Calculated properties

a-Ga2O3, Ga atom (bonded to 5 O; 3.85 Å from the defect) at interstitial H (charge -1; as a hydroxyl; nearest metals Ga at 2.4 Å, Ga at 2.5 Å, Ga at 2.6 Å, Ga at 2.6 Å and Ga at 2.9 Å) by r²SCAN (remark: such values missed their lab check; a learned potential made the glass; metals trap two of the electrons; includes a lasting rearrangement of the glass) → quadrupole interaction constant C_Q of the ⁷¹Ga nucleus -14.8 MHz, EFG asymmetry parameter η 0.86
amorphous gallium zinc oxide with an atomic Ga:Zn ratio of 2:1, Ga atom (bonded to 4 O and 1 H; to 4 O without the defect; 1.51 Å from the defect) at an O vacancy holding one H (charge -1; as H on metal; the missing O was bonded to 3 Ga; nearest metals Ga at 1.5 Å, Ga at 2.0 Å, Zn at 2.7 Å, Ga at 2.8 Å and Zn at 3.4 Å) by LAK on r²SCAN geometries (remark: such values missed their lab check; a learned potential made the glass; metals trap two of the electrons) → quadrupole interaction constant C_Q of the ⁷¹Ga nucleus 7.4 MHz
amorphous gallium zinc oxide with an atomic Ga:Zn ratio of 5:1, Ga atom (bonded to 4 O; 2.81 Å from the defect) at an O vacancy holding one H (charge +1; as H on metal; the missing O was bonded to 2 Ga and 1 Zn; nearest metals Ga at 1.6 Å, Zn at 2.3 Å, Ga at 2.8 Å, Ga at 2.8 Å and Ga at 3.2 Å) by HSE06 on r²SCAN geometries (remark: such values missed their lab check; a learned potential made the glass) → quadrupole interaction constant C_Q of the ⁷¹Ga nucleus 30.0 MHz
amorphous indium gallium oxide with an atomic In:Ga ratio of 1:5, Ga atom (bonded to 4 O; to 5 O without the defect; 2.24 Å from the defect) at an O vacancy holding one H (charge +1; as H on metal; the missing O was bonded to 3 Ga; nearest metals Ga at 2.0 Å, Ga at 2.1 Å, Ga at 2.2 Å, In at 3.5 Å and In at 3.7 Å) by HSE06 on r²SCAN geometries (remark: such values missed their lab check; a learned potential made the glass; the sign means little, as η is near 1) → quadrupole interaction constant C_Q of the ⁷¹Ga nucleus 20.4 MHz
amorphous In-Ga-Zn oxide (In:Ga:Zn = 1:4:1), Ga atom (bonded to 5 O; 3.78 Å from the defect) at an O vacancy (charge 0; the missing O was bonded to 2 Ga and 1 Zn; nearest metals Ga at 1.6 Å, Zn at 1.7 Å, Ga at 2.2 Å, Ga at 2.6 Å and In at 3.3 Å) by r²SCAN (remark: such values missed their lab check; a learned potential made the glass) → quadrupole interaction constant C_Q of the ⁷¹Ga nucleus 14.4 MHz, EFG asymmetry parameter η 0.71
amorphous In-Ga oxide (In:Ga = 1:2), Ga atom (bonded to 5 O; to 4 O without the defect; 3.94 Å from the defect) at an O vacancy holding one H (charge +1; as H on metal; the missing O was bonded to 2 In and 2 Ga; nearest metals Ga at 1.9 Å, In at 2.1 Å, In at 2.3 Å, Ga at 2.5 Å and Ga at 3.7 Å) by HSE06 on r²SCAN geometries (remark: such values missed their lab check; a learned potential made the glass; the structure isn't a minimum in HSE06) → quadrupole interaction constant C_Q of the ⁷¹Ga nucleus -23.0 MHz
amorphous Ga-Zn oxide (Ga:Zn = 1:2), Ga atom (bonded to 4 O; 3.42 Å from the defect) at interstitial H (charge -1; as H on metal; nearest metals Zn at 1.6 Å, Zn at 1.8 Å, Ga at 3.2 Å, Ga at 3.4 Å and Zn at 3.5 Å) by r²SCAN (remark: such values missed their lab check; a learned potential made the glass; usually not the lowest form at this charge; includes a lasting rearrangement of the glass) → quadrupole interaction constant C_Q of the ⁷¹Ga nucleus 9.2 MHz, EFG asymmetry parameter η 0.81
amorphous In-Ga-Zn oxide (In:Ga:Zn = 1:2:1), Ga atom (bonded to 4 O; 3.05 Å from the defect) at an O vacancy holding one H (charge +1; as H on metal; the missing O was bonded to 1 In and 2 Ga; nearest metals Ga at 1.8 Å, In at 2.3 Å, Zn at 2.8 Å, Zn at 2.8 Å and Zn at 3.1 Å) by LAK on r²SCAN geometries (remark: such values missed their lab check; a learned potential made the glass) → quadrupole interaction constant C_Q of the ⁷¹Ga nucleus 8.3 MHz